Task: estimate the r2SCAN meta-GGA result for a neutral missing nitrogen atom (v_N) (next to 3 Y and 3 Zr) in Y5Zr3N8 [R-3m] (32-atom supercell).
Answer: average outward movement of the atoms coordinating the defect site 0.063 Å and maximum atomic displacement in the host lattice 0.082 Å

Task: estimate the r2SCAN meta-GGA result for a neutral nickel antisite on the aluminum site (Ni_Al) in FeCoNiAl [F-43m] (32-atom supercell).
Answer: average outward movement of the atoms coordinating the defect site 0.011 Å and maximum atomic displacement in the host lattice 0.043 Å

Task: estimate the r2SCAN meta-GGA result for a neutral missing arsenic atom (v_As) in CsRb2Au3As2 [R-3m] (32-atom supercell).
Answer: average outward movement of the atoms coordinating the defect site -0.020 Å and maximum atomic displacement in the host lattice 0.404 Å

Task: estimate the r2SCAN meta-GGA result for a neutral missing indium atom (v_In) (site 7 of 7) in In7PAs4Sb2 [R3m] (42-atom supercell).
Answer: average outward movement of the atoms coordinating the defect site 0.024 Å and maximum atomic displacement in the host lattice 0.388 Å

Q: What does r2SCAN meta-GGA give for a neutral missing molybdenum atom (v_Mo) in NbW6Mo [P4/mmm] (32-atom supercell)?
A: The average outward movement of the atoms coordinating the defect site is -0.027 Å and the maximum atomic displacement in the host lattice is 0.027 Å.

Task: estimate the r2SCAN meta-GGA result for a neutral missing gold atom (v_Au) in Ca2Au3Zn6 [P31m] (33-atom supercell).
Answer: average outward movement of the atoms coordinating the defect site -0.055 Å and maximum atomic displacement in the host lattice 0.205 Å

Q: What does r2SCAN meta-GGA give for a neutral missing aluminum atom (v_Al) (site 2 of 3) in TiCu2Al [P4mm] (48-atom supercell)?
A: The average outward movement of the atoms coordinating the defect site is -0.076 Å and the maximum atomic displacement in the host lattice is 0.169 Å.

Task: estimate the r2SCAN meta-GGA result for a neutral missing aluminum atom (v_Al) (next to 8 Al, 1 Mo and 3 Ta) in TaMoCuAl8 [Cm] (33-atom supercell).
Answer: average outward movement of the atoms coordinating the defect site -0.055 Å and maximum atomic displacement in the host lattice 0.227 Å

Q: What does r2SCAN meta-GGA give for a neutral Ir-on-Ni antisite in RuIr6Ni [P4/mmm] (32-atom cell)?
A: The average outward movement of the atoms coordinating the defect site is 0.008 Å and the maximum atomic displacement in the host lattice is 0.016 Å.

Task: estimate the r2SCAN meta-GGA result for a neutral aluminum antisite on the arsenic site (Al_As) (next to 2 Al and 2 In) in InAl2As3 [Cmc2_1] (36-atom supercell).
Answer: average outward movement of the atoms coordinating the defect site 0.066 Å and maximum atomic displacement in the host lattice 0.159 Å

Q: What does DFT (PBEsol) give for a neutral lanthanum antisite on the cobalt site (La_Co) in La2CoCuO6 [R-3] (40-atom supercell)?
A: The average outward movement of the atoms coordinating the defect site is 0.303 Å and the maximum atomic displacement in the host lattice is 0.345 Å.

Q: What does r2SCAN meta-GGA give for a neutral beryllium antisite on the niobium site (Be_Nb) in Be12Nb [I4/mmm] (52-atom supercell)?
A: The average outward movement of the atoms coordinating the defect site is -0.005 Å and the maximum atomic displacement in the host lattice is 0.048 Å.

Task: estimate the r2SCAN meta-GGA result for a neutral Ti-on-Zr antisite in ZrTi3N [Pm-3m] (35-atom cell).
Answer: average outward movement of the atoms coordinating the defect site -0.043 Å and maximum atomic displacement in the host lattice 0.051 Å

Q: What does r2SCAN meta-GGA give for a neutral missing palladium atom (v_Pd) (next to 2 Au, 6 Pd and 4 Zn) in Pd5Au2Zn2 [C2/m] (36-atom supercell)?
A: The average outward movement of the atoms coordinating the defect site is -0.055 Å and the maximum atomic displacement in the host lattice is 0.201 Å.

Q: What does r2SCAN meta-GGA give for a neutral missing chromium atom (Va_Cr) (14-fold site) in V4MoCr3 [Pmmm] (32-atom supercell)?
A: The average outward movement of the atoms coordinating the defect site is -0.008 Å and the maximum atomic displacement in the host lattice is 0.050 Å.

Q: What does r2SCAN meta-GGA give for a neutral Ni-on-Pt antisite in Hf3Pt2NiAl3 [P31m] (27-atom cell)?
A: The average outward movement of the atoms coordinating the defect site is -0.054 Å and the maximum atomic displacement in the host lattice is 0.081 Å.

Q: What does r2SCAN meta-GGA give for a neutral missing copper atom (v_Cu) (next to 4 Ag and 7 Cu) in Ag2Cu7 [C2/m] (27-atom supercell)?
A: The average outward movement of the atoms coordinating the defect site is -0.035 Å and the maximum atomic displacement in the host lattice is 0.083 Å.

Q: What does r2SCAN meta-GGA give for a neutral missing phosphorus atom (v_P) (site 2 of 2) in ordered GaP0.375As0.625 [P2] (32-atom supercell)?
A: The average outward movement of the atoms coordinating the defect site is -0.257 Å and the maximum atomic displacement in the host lattice is 0.383 Å.

Q: What does r2SCAN meta-GGA give for a neutral indium antisite on the gallium site (In_Ga) (site 2 of 3) in In3Ga3AlSb7 [Cm] (42-atom supercell)?
A: The average outward movement of the atoms coordinating the defect site is 0.129 Å and the maximum atomic displacement in the host lattice is 0.158 Å.

Task: estimate the r2SCAN meta-GGA result for a neutral missing bismuth atom (v_Bi) (site 1 of 2) in KBi2SbO6 [R3] (40-atom supercell).
Answer: average outward movement of the atoms coordinating the defect site 0.332 Å and maximum atomic displacement in the host lattice 0.964 Å

Q: What does r2SCAN meta-GGA give for a neutral iridium antisite on the silver site (Ir_Ag) (site 2 of 3) in Sc6IrAg5 [C2/m] (36-atom supercell)?
A: The average outward movement of the atoms coordinating the defect site is -0.040 Å and the maximum atomic displacement in the host lattice is 0.151 Å.

Task: estimate the r2SCAN meta-GGA result for a neutral missing zinc atom (v_Zn) in ordered Mg0.5Hg0.25Zn0.25Te [P3m1] (32-atom supercell).
Answer: average outward movement of the atoms coordinating the defect site 0.078 Å and maximum atomic displacement in the host lattice 0.305 Å

Q: What does r2SCAN meta-GGA give for a neutral missing indium atom (v_In) (site 4 of 6) in In6P2As3Sb [P3m1] (36-atom supercell)?
A: The average outward movement of the atoms coordinating the defect site is -0.190 Å and the maximum atomic displacement in the host lattice is 2.786 Å.

Task: estimate the r2SCAN meta-GGA result for a neutral missing copper atom (v_Cu) in Mg4PtCu [I422] (48-atom supercell).
Answer: average outward movement of the atoms coordinating the defect site -0.017 Å and maximum atomic displacement in the host lattice 0.090 Å

Task: estimate the r2SCAN meta-GGA result for a neutral missing boron atom (v_B) (site 1 of 2) in Ta4B3Sn [P6_3/mmc] (48-atom supercell).
Answer: average outward movement of the atoms coordinating the defect site 0.076 Å and maximum atomic displacement in the host lattice 0.076 Å

Task: estimate the r2SCAN meta-GGA result for a neutral cadmium antisite on the zinc site (Cd_Zn) (site 2 of 2) in ordered Mg0.125Cd0.125Zn0.75O [P3m1] (32-atom supercell).
Answer: average outward movement of the atoms coordinating the defect site 0.169 Å and maximum atomic displacement in the host lattice 0.210 Å

Q: What does r2SCAN meta-GGA give for a neutral Zn vacancy in Mg3Cd3Zn2O8 [Amm2] (32-atom cell)?
A: The average outward movement of the atoms coordinating the defect site is 0.202 Å and the maximum atomic displacement in the host lattice is 0.246 Å.

Task: estimate the r2SCAN meta-GGA result for a neutral Pd vacancy (site 1 of 4) in Pd9CuIn2 [P4/mmm] (24-atom cell).
Answer: average outward movement of the atoms coordinating the defect site -0.063 Å and maximum atomic displacement in the host lattice 0.100 Å

Q: What does r2SCAN meta-GGA give for a neutral N vacancy in HfZrN2 [Pmmn] (32-atom cell)?
A: The average outward movement of the atoms coordinating the defect site is 0.035 Å and the maximum atomic displacement in the host lattice is 0.072 Å.

Q: What does r2SCAN meta-GGA give for a neutral missing tantalum atom (v_Ta) (site 1 of 2) in ordered Ta0.5Nb0.5C [P2/m] (24-atom supercell)?
A: The average outward movement of the atoms coordinating the defect site is 0.058 Å and the maximum atomic displacement in the host lattice is 0.106 Å.

Task: estimate the r2SCAN meta-GGA result for a neutral Al-on-Ga antisite (site 3 of 6) in Ga3AlAs4 [P3m1] (48-atom cell).
Answer: average outward movement of the atoms coordinating the defect site -0.001 Å and maximum atomic displacement in the host lattice 0.004 Å

Q: What does r²SCAN+rVV10 give for a neutral missing selenium atom (v_Se) (site 1 of 5) in TaW3S3Se5 [Cm] (24-atom supercell)?
A: The average outward movement of the atoms coordinating the defect site is -0.056 Å and the maximum atomic displacement in the host lattice is 0.082 Å.